Computed values

According to r2SCAN+rVV10, the reaction C10H23Si* + H2 → C10H24Si + H* at a full inhibitor layer of (dimethylamino)dimethyl(octyl)silane (bound by SiMe2(nOct)(NMe2) + H* → SiC10H23* + C2H7N; 2.7 per nm²) on amorphous Al$_2$O$_3$ surface bearing 7.2 OH groups per nm² (1.11 nm² supercell) (remark: crowded by its periodic images; one patch of a glass that a learned potential made; the slab has a lower form) has a d$_{TS}$(Si–H) of the bond formed in the reaction of 1.75 Å, a d$_{TS}$(H–O) of the bond formed in the reaction of 1.10 Å, an interatomic H–H distance at the TS for a bond that breaks of 1.16 Å, a Si–O separation at the saddle point for the bond that breaks of 1.82 Å and a lower limit of the transition-state imaginary frequency of 814 cm-1.